Q: What does hybrid DFT (HSE06) give for Ba2Ag8S7 (barium silver sulfide) (space group Pmn2_1)?
A: The theoretical electronic band gap is 1.96 eV.

Task: estimate the r2SCAN+rVV10 result for Rb3CePm2S6 (space group C2/m).
Answer: me* 0.68 mₑ

Task: estimate the DFT (r2SCAN) result for W2BeB (tungsten beryllium boride) (space group Amm2).
Answer: shortest Be–B bond length 1.94 Å, shortest W–B bond length 2.35 Å and shortest W–Be bond length 2.36 Å

Q: What does DFT (r2SCAN) give for BaFeAsO (space group P4/nmm)?
A: The real part of the dielectric constant at a wavelength of 633 nm is 3.1 and the imaginary part of the dielectric function at 633 nm is 4.2.

Task: estimate the DFT (r2SCAN) result for Ag6AlSn (space group P4/mmm).
Answer: volume 17.7 Å3/atom

Q: What does DFT (r2SCAN) give for intermetallic MgZn11Al (space group C2/m)?
A: The elastic constant C11 is 102 GPa, the elastic constant C12 is 64.2 GPa, the elastic constant C13 is 66.8 GPa, the elastic constant C22 is 128 GPa, the elastic constant C23 is 67.6 GPa and the elastic constant C33 is 124 GPa.

Q: What does r2SCAN+rVV10 give for K2NiAs2 (potassium nickel arsenide) (space group Cmcm)?
A: The Vzz at the Ni nucleus is -6.47 ×10²¹ V/m², the asymmetry parameter η of the Ni EFG tensor is 0.02, the modulus of the nickel nuclear quadrupole coupling e²Qq/h is 25.4 MHz, the maximum nickel nuclear quadrupole resonance (NQR) frequency is 12.7 MHz, the Vzz at the As nucleus is 18.6 ×10²¹ V/m² and the asymmetry parameter η of the As EFG tensor is 0.05.

Task: estimate the DFT (r2SCAN) result for intermetallic Y11Ru4In9 (space group Cmmm).
Answer: Y 4d orbital occupancy per atom 2.0, yttrium 4d band centre (filled states only, Fermi level at zero) -2.06 eV, Ru 4d orbital occupancy per atom 7.5, ruthenium 4d band centre (filled states only, Fermi level at zero) -1.95 eV, In 5s orbital occupancy per atom 1.1 and indium 5s band centre (filled states only, Fermi level at zero) -5.93 eV

Q: What does r2SCAN+rVV10 give for C14H23NOSi (space group P-1)?
A: The C 2p orbital occupancy per atom is 3.1, the DOS-weighted average of E − E_VBM over occupied C 2p states is -3.64 eV, the O 2p orbital occupancy per atom is 4.8 and the DOS-weighted average of E − E_VBM over occupied O 2p states is -3.18 eV.

Task: estimate the DFT (r2SCAN) result for Mg2Rh5AuB2 (magnesium rhodium gold boride) (space group P4/mbm).
Answer: bare intraband plasma frequency ħω_p 4.44 eV, smallest principal value of unscreened ħω_p 2.35 eV, energy of the lowest-lying plasmon 15.14 eV, plasmonic quality factor −ε1/ε2 at 633 nm 0.08, solar absorptance at zero transmittance 40 % and T_vis of a 10 nm film 22 %

Q: What does r2SCAN+U give for Co8O2(AsO6)(AsO4)2 (space group C2/m)?
A: The max. atomic-sphere spin moment ms is 2.63 μ_B and the energy of the most stable non-altermagnetic spin configuration with respect to the most stable altermagnetic one is -9.6 meV per magnetic atom.

Task: estimate the DFT (r2SCAN) result for CaCO3 (space group P21).
Answer: me* 1.80 mₑ